bare Si(100) p(2x2) slab with tilted dimers, one impact of a neutral 50 eV Ar atom, incident at 75° from the normal, on a line that passes 0.90 Å from Si at the top and 1.96 Å from Si 0.7 Å below the top, slab at 0 K, depths below the host's highest atom, negative above it by r2SCAN molecular dynamics (remark: one trajectory, not a mean) → kinetic energy (KE) of the bombarding particle after 26 fs 49.80 eV, kinetic energy (KE) of the bombarding particle after 30.2 fs 49.89 eV, kinetic energy (KE) of the bombarding particle after 51.2 fs 48.61 eV, kinetic energy (KE) of the bombarding particle after 61.8 fs 37.75 eV, kinetic energy (KE) of the bombarding particle after 69.6 fs 37.46 eV, kinetic energy (KE) of the bombarding particle after 88.8 fs 37.61 eV
C* on Rh(111) with 4.0 pre-adsorbed CO* per nm², slab area 1.01 × 10⁻¹⁴ cm² per cell by r2SCAN+rVV10//rev-vdW-DF2 (remark: the same calculation in rev-vdW-DF2 missed its lab check on clean surfaces; the slab's lower magnetic state isn't used) → reaction energy of formation from gaseous CH₄ and gaseous H₂ 1.60 eV, change in adsorption energy relative to the clean surface (positive = weaker binding) 0.20 eV
oxygen interstitial (O_i) in a-In-Ga-Zn-O with In:Ga:Zn = 1:1:2, charge -2, as an oxide ion, with O bonded to Ga at 1.82 Å, Zn at 2.12 Å, In at 2.17 Å by r²SCAN (remark: a learned potential made the glass) → highest harmonic vibrational frequency of the defect atoms (host fixed) 615 1/cm, q_Bader of that O -1.30 e
Ta₂O₅ in non-crystalline form, reaction Ta-O + HF → Ta-F + H-O of one molecule with one Ta-O bond, breaking one 2.06 Å bond, chosen for its low saddle-point energy, between an attacked Ta with 5 O ligands and a leaving O linking 2 Ta at an angle of 139° by PBE0-D3(BJ) on r2SCAN+rVV10 geometries (remark: a learned potential made the glass) → computed E_g (Γ point, unreacted cell without the molecule) 5.52 eV, computed Γ-point band gap of the supercell in the pre-reaction complex 5.52 eV
Al(CH₃)₂Cl₂ + RuCl₃ → Ru(CH₃)Cl₃ + Al(CH₃)Cl₂ reaction with all species adsorbed on Al-terminated RuAl(100) by harmonic transition-state theory on rev-vdW-DF2 (remark: this method missed its lab check on barriers; the barrier may be far too high, as the path may not begin at the reactant's lowest pose; only an estimate, as no saddle converged) → log10(k_rev/s⁻¹) at 300 °C, per site at unit coverages -0.1
single Ru adatom on Cu(111) with Ga in a quarter of its top layer by transition-state theory on PBEsol with r2SCAN+rVV10's prefactor (remark: not checked against measurements; the added element's arrangement is assumed; the prefactor is assumed, and may be tenfold off) → rate constant k_ex(25 °C) per path for exchange with a surface atom 110 s⁻¹, rate constant k_ex(100 °C) per path for exchange with a surface atom 13000 s⁻¹, rate constant k_ex(250 °C) per path for exchange with a surface atom 2.9e+06 s⁻¹, rate constant k_ex(400 °C) per path for exchange with a surface atom 5.8e+07 s⁻¹
amorphous InGaZnO₄ with a low mass density of 4.75 g cm⁻³, O atom (bonded to 2 Ga and 1 Zn; 3.23 Å from the defect) at interstitial H (charge +1; as a hydroxyl; nearest metals Zn at 2.6 Å, In at 2.6 Å, In at 2.7 Å, Ga at 3.3 Å and Ga at 3.6 Å) by LAK on r2SCAN geometries (remark: such values missed their lab check; a learned potential made the glass; includes a lasting rearrangement of the glass) → ¹⁷O quadrupole coupling constant (C_Q) 3.66 MHz
HCOOH on clean α-Al₂O₃(0001), molecular adsorption, coverage 0.73 nm⁻² by r2SCAN+rVV10 (remark: at best metastable, as a reacted form is lower in r2SCAN+rVV10) → surface distortion energy 0.33 eV, adsorbate distortion energy 0.10 eV, interaction energy of the deformed adsorbate and surface -1.96 eV, adsorption energy contribution from nonlocal vdW correlation -0.17 eV, change in vibrational zero-point energy (ZPE) due to adsorption 0.07 eV, highest harmonic ν̃ of the adsorbate 3682 1/cm